DFT results

| Compound | Space group | Functional | Remark | Energy of mixing from IrAsO4 and IrPO4 in the I41md structure [meV/atom] |
|---|---|---|---|---|
| orthorhombic Ir2AsPO8 | No. 44 | DFT (PBEsol) | doubtful: the cell and its end members may not have kept one structure | 8.680 |